Simulation summary

| formula | space group | functional | heat of formation [eV/atom] |
|---|---|---|---|
| tetragonal SnTl3Ca4 | P4/mmm | r²SCAN | -0.6 |